formula  symmetry  system  theory  remark  net spin moment [μ_B/atom]  experiment
L10 NiPd  -  -  HSE06  -  0.75  -
Au₂AgCoIn₂  P4̄m2  -  r2SCAN  not the ground state  0.34  -
Ta₂FeCoPt₄  Cmmm  -  vdW-DF-cx  -  0.42  -
CuCrSe₂  R3m  P = 10 GPa  r²SCAN+rVV10  -  0.75  -
FeIr₂Rh  I4̄m2  P = 6 GPa  LDA  -  0.27  -
BaLaRuO₄  I4mm  -  PBEsol+SOC  -  0.07  -
MnRhBi  F4̄3m  -  r²SCAN+rVV10  -  1.27  -
Mn3FeAl4  P4/mmm  -1.5% biaxial strain in the (110) plane  PBEsol+SOC  -  0.76  -
Gd₂O₃  C2/m  same cell size and shape as In₂O₃  PBEsol  -  2.80  -
Ni₄Ag  R3̄m  -  WC  -  0.48  -
PtNi  R3̄m  -  optB86b-vdW  -  0.49  PtNi (disordered, Fm-3m): saturation moment per atom 0.25 μB (disordered, vibrating sample magnetometer)
CrMn₂Ga  Fm3̄m  +2.4% (001) biaxial strain  PBEsol  doubtful  0.25  -
CoNi2In2  P3m1  -  optPBE-vdW  -  0.26  -
Mn₂Fe₃  Fmmm  P = 12 GPa  r2SCAN  -  1.81  -
VB₂F₈  C2/m  -  r²SCAN+D3(BJ)  -  0.27  -
NbCoMo₄  Cmmm  -  r2SCAN  -  0.39  -